formula	method	remark	result	expt.
rhombohedral PdCoO2(0001)/tetragonal SnO2(101)	r2SCAN+rVV10	this method failed a lab check: work of separation	work of separation 3.23 J/m²	-
CsCl-type TbMg(100) contact on chalcopyrite CaGeN2(001)	r2SCAN+rVV10 with HSE06 band edges	this method failed a lab check: a barrier's change between two metals on one substrate; 4f levels left out	electron barrier 1.48 eV; hole barrier 2.53 eV	-
cubic BAs(110)/tetragonal AlInP2(112) [zincblende (110)] stack	r2SCAN+rVV10 with HSE06 band edges	-	valence offset (film less substrate) 1.19 eV; conduction offset (film less substrate) 0.762 eV	-
B1 HoN(100)/cubic GaAs(100), lattice match 2	r2SCAN+rVV10	-	work of separation 1.24 J/m²; shortest distance across 1.94 Å; interface dipole -1.61 eV	-
Ru on GaAs(001)	r2SCAN with HSE06 band edges	this method failed a lab check: a barrier's change between two contacts on one III–V crystal; this method failed a lab check: a barrier's change between two nitrides or other such compounds on Si or Ge	electron barrier 0.674 eV; hole barrier 0.551 eV	Ru on GaAs: Schottky barrier for electrons = 0.86 eV (film, 1e+16 carriers per cm³, MOCVD-grown GaAs, metal deposited in UHV, I-V)
orthorhombic SrHfO3(001)/cubic CoCr2O4(110) stack, lattice match 2	r2SCAN+rVV10 with HSE06 band edges	-	valence offset (film less substrate) -1.72 eV; conduction offset (film less substrate) 0.168 eV	-
R-3m NaHoS2(0001) on Cmc21 Cs2S3(110)	r2SCAN+rVV10 with HSE06 band edges	4f levels left out	valence offset (film less substrate) -0.719 eV; conduction offset (film less substrate) -0.0251 eV	-
β-In0.25Ga1.75O3–β-Al1.25Ga0.75O3 heterointerface, (−201) orientation, at the in-plane lattice constant of β-Al0.25Ga1.75O3	a dielectric-dependent hybrid with spin–orbit coupling	this method failed a lab check: barrier for holes	hole barrier from the first layer into the second 0.455 eV	-
hexagonal Hf2S(0001)/hexagonal WC(10-10)	r2SCAN+rVV10	-	work of separation 5.55 J/m²; shortest distance across 2.12 Å; contact potential -1.01 eV	-
rhombohedral NiS(11-20)/antiferroelectric PbZrO3(011)	r2SCAN+rVV10	this method failed a lab check: work of separation	work of separation 0.849 J/m²	-
tetragonal Sr4As2O(101)/rhombohedral Bi2Te3(0001) stack	r2SCAN+rVV10 with HSE06 band edges	-	valence offset (film less substrate) 0.327 eV; conduction offset (film less substrate) 1.81 eV	-
P-6m2 InSe(0001) on P-62m CaAgP(10-10)	r2SCAN+rVV10 with HSE06 band edges	-	valence offset (film less substrate) -1.59 eV; conduction offset (film less substrate) -0.630 eV	-
Au(001)/SrO(001) (rock salt type) interface	r2SCAN+rVV10	this method failed a lab check: a work of adhesion's change between two substrates	work of separation 0.880 J/m²; work of adhesion (at most twice the metal's surface energy) 0.881 J/m²; contact angle 112 degrees	-
tetragonal CsN3(112)/orthorhombic BaCeO3(001)	r2SCAN+rVV10	-	work of separation 0.804 J/m²; shortest distance across 2.64 Å; interface dipole -1.23 eV	-
WSeS/PtTeSe heterobilayer	r2SCAN+rVV10	-	binding energy 16.1 meV/Å²; spacing 3.36 Å; interface dipole -0.0466 eV	-
rutile-type IrO2(100) contact on cubic AlP(110)	r2SCAN+rVV10 with HSE06 band edges	this method failed a lab check: a barrier's change between two metals on one substrate	electron barrier 1.39 eV; hole barrier 0.878 eV	-
bct In(001)/cubic ThN(100)	r2SCAN+rVV10	-	work of separation 1.46 J/m²; shortest distance across 3.02 Å; contact potential 1.50 eV	-
ZrSe2/WSe2 heterobilayer	r2SCAN+rVV10 with HSE06 band edges	this method failed a lab check: barrier for holes	hole barrier from the lower sheet into the upper 0.710 eV	-
cuprite Cu2O(110)/cubic BAs(110)	r2SCAN+rVV10	-	work of separation 1.08 J/m²; shortest distance across 2.10 Å; interface dipole -0.394 eV	-
cubic LaPd3(110) contact on hexagonal Ba4Ta2O9(10-10), lattice match 2	r2SCAN+rVV10 with HSE06 band edges	this method failed a lab check: a barrier's change between two metals on one substrate	electron barrier 2.05 eV; hole barrier 3.55 eV	-
hexagonal Sc5Si3(10-10)/trigonal La2O2Se(01-11)	r2SCAN+rVV10	this method failed a lab check: work of separation	work of separation 1.48 J/m²	-
tetragonal Sn(100)/CrB-type NiB(110), lattice match 4	r2SCAN+rVV10	-	work of separation 1.97 J/m²; shortest distance across 2.51 Å; contact potential -0.802 eV	-
a-Ga2Ge2O7/GaN gate stack	r2SCAN with hybrid band edges	a learned potential made the glass; this method failed a lab check: barrier for electrons	electron barrier 1.06 eV	-
hexagonal CuAlO2(11-20)/trigonal SiO2(10-10)	r2SCAN+rVV10	-	shortest distance across 1.69 Å	-